First-principles data

Q: What does r2SCAN+rVV10 give for Pt_5 on 2D hexagonal BN (monolayer) (lowest-energy 3D or upright configuration)?
A: The shortest Pt-Pt distance in the cluster is 2.39 Å, the d_min to surface N is 2.15 Å, the overall charge state of the cluster from Bader charge analysis is -0.13 e, the Hirshfeld net spin population N↑ − N↓ of the cluster is 2.0 μ_B and the cluster/support interaction energy with the isolated cluster kept at its adsorbed geometry (positive for attraction) is 2.84 eV.

Q: What does r2SCAN+rVV10 give for a 3-atom platinum cluster supported on hydroxylated α-Al2O3(0001) bearing 15.3 bridging OH per square nanometre (lowest-energy 3D or upright configuration)?
A: The shortest Pt-Pt distance in the cluster is 2.39 Å, the d_min to surface H is 2.08 Å, the overall charge state of the cluster from Bader charge analysis is -0.14 e, the Hirshfeld net spin population N↑ − N↓ of the cluster is 2.0 μ_B and the cluster/support interaction energy with the isolated cluster kept at its adsorbed geometry (positive for attraction) is 2.83 eV.

Q: What does r2SCAN+rVV10 give for Pt_5 on O-terminated TiN(111), O filling every site of the next N layer (lowest-energy 2D structure, lying flat) (remark: an idealized termination; the flat form isn't level)?
A: The shortest Pt-Pt distance in the cluster is 2.49 Å, the d_min to surface O is 2.06 Å, the overall charge state of the cluster from Bader charge analysis is 0.57 e, the Hirshfeld net spin population N↑ − N↓ of the cluster is 0.4 μ_B and the cluster/support interaction energy with the isolated cluster kept at its adsorbed geometry (positive for attraction) is 2.48 eV.

Q: What does r2SCAN+rVV10 give for a Pt cluster of 3 atoms on the Si(111) surface, each top Si site bearing a single CH3 (lowest-energy 3D or upright configuration) (remark: may include a change of the surface itself)?
A: The shortest Pt-Pt distance in the cluster is 2.46 Å, the d_min to surface H is 1.77 Å, the overall charge state of the cluster from Bader charge analysis is -1.53 e, the Hirshfeld net spin population N↑ − N↓ of the cluster is 0.8 μ_B and the cluster/support interaction energy with the isolated cluster kept at its adsorbed geometry (positive for attraction) is 2.72 eV.